Calculated properties

BaMn2Ge2 (#139), (101)-oriented surface, 11.5 Å thick layer by r2SCAN (remark: doubtful: it includes the strain energy of another functional's geometry) -> surface energy 0.9 J/m²
WZnAl2 (#119), (100)-oriented surface, 9.2 Å thick layer by r²SCAN+D3(BJ) -> surface energy 2.8 J/m²